Task: estimate the r2SCAN result for Sc3MgO (space group Cm, #8).
Answer: elastic stiffness C46 -17.5 GPa